At the PET-OMAD-S (machine-learned potential) level, ordered VZr0.5Ti0.5Si2 [Pm, no. 6] shows a formation energy of -0.65 eV/atom.